First-principles data

Compound  Space group  System  Theory  Remark  Result
Tm3Pt4Al4  Immm, no. 71  -  PBE  4f moments left out  magnetic moment 0.00 μB per atom
Cs3BO3  P-1, no. 2  nonmagnetic calculation  PBE  -  density 4.13 g/cm³; cohesive energy 4.38 eV/atom
EuReB4  Cmmm  -  r2SCAN  -  shear modulus 191 GPa; Young's modulus 438 GPa
BiU2N2  I4/mmm, no. 139  -  r2SCAN+rVV10  -  magnetic moment 0.61 μB per atom
SiAs2O6F2  P-3  -  r2SCAN+rVV10  -  formation energy -1.96 eV per atom
Co2(OH)3Br  R-3m  -  r2SCAN  -  density 4.06 g/cm³; energy above competing phases -5 meV/atom; cohesive energy 3.96 eV/atom
Na2FeTiO4  P2/m, no. 10  -  HSE06  -  calculated least direct gap 0.88 eV
(H3O)UO2(PO4)  P2_1, no. 4  -  r2SCAN+rVV10  -  calculated least direct gap 2.63 eV
CsCr2Cl6  Fd-3m  -  PBE  -  formation energy -1.30 eV per atom
PbSn2Br6  C2/m  -  r2SCAN+rVV10  -  formation energy -0.89 eV per atom
ThGeOTe2  R-3m, no. 166  -  r2SCAN+rVV10  -  density 7.22 g/cm³; cohesive energy 5.27 eV/atom; states at Fermi level 0.233 per eV per atom
RbNaMn2O4  Pmmn, no. 59  -  r2SCAN+rVV10  -  magnetic moment 0.00 μB per atom
La2FeN3  Immm  -  r2SCAN  -  density 6.97 g/cm³; energy above competing phases -135 meV/atom; cohesive energy 5.68 eV/atom
Mn2Fe6O11  P2, no. 3  -  r2SCAN+rVV10  -  volume 10.3 Å³ per atom
BaAuPb  P-6m2, no. 187  -  r2SCAN  -  density 9.46 g/cm³; cohesive energy 3.48 eV/atom; states at Fermi level 0.36 per eV per atom
Ag2MnOF4  P4/m, no. 83  -  r2SCAN+U  -  volume 13.6 Å³ per atom